With DD-r2SCANH with spin-orbit coupling, we obtain for tetragonal Ca₄O₅Zn (I4) a theoretical band gap of 6.22 eV.
Calculations on orthorhombic NiTbY₂ (Pnma) with r²SCAN (remark: 4f levels left out) yield a theoretical band gap of 0.00 eV.
Calculations on tetragonal Al₃As₂CuSe₂ (P-4m2) with r2SCANh yield a theoretical band gap of 2.00 eV.
With r2SCANh, we obtain for triclinic Ba₁₅FeP₄₈ (P1) a theoretical band gap of 1.49 eV.
Calculations on tetragonal Cd₄HgO₅ (I4/m) with HSE06 yield a theoretical band gap of 0.00 eV.
With DD-RSH-CAM with spin-orbit coupling, we obtain for monoclinic Cd₃SeTe₂ (Cc) a theoretical band gap of 1.64 eV.
Calculations on triclinic In₂S₅Te (P1) with DD-r2SCANH with spin-orbit coupling yield a theoretical band gap of 2.81 eV.
Calculations on BaW2O6 (Cmcm) with HSE06 yield a theoretical band gap of 0.00 eV.
With HSE06, we obtain for Tl2CN2 (P-1) a theoretical band gap of 2.13 eV.
With HSE06, we obtain for monoclinic Ge₈Sn₃Te₁₂V (Cm) a theoretical band gap of 0.18 eV.
With G0W0 with spin-orbit coupling, we obtain for cubic Cd₃Se₄Zn (P-43m) a theoretical band gap of 1.76 eV.
With DD-RSH-CAM with spin-orbit coupling, we obtain for tetragonal Ag₂BeGeSe₄ (I-4) a theoretical band gap of 2.00 eV.
With HSE06, we obtain for triclinic Ag₂CdSSe₃Sn (P1) a theoretical band gap of 1.04 eV.
Calculations on kesterite BeCu₂Se₄Sn with DD-r2SCANH with spin-orbit coupling yield a theoretical band gap of 1.00 eV.
Calculations on tetragonal Ca₅Ge₃ (I4/mcm) with r2SCAN+rVV10 yield a theoretical band gap of 0.00 eV.
Calculations on tetragonal Se₄SiZn₂ (I-4) with G0W0 with spin-orbit coupling yield a theoretical band gap of 3.06 eV.